Calculated properties

Compound	Space group	Method	Isotropic shear modulus μ (Hill approximation) [GPa]	Young's modulus (Voigt–Reuss–Hill average) [GPa]	Elastic stiffness coefficient c11 [GPa]	Elastic stiffness coefficient c12 [GPa]	Elastic stiffness coefficient c13 [GPa]	Elastic stiffness coefficient c33 [GPa]
Ti2FePd9	P4/mmm	EAM (force field)	39.50	109.3	186.1	143.9	143.8	181.2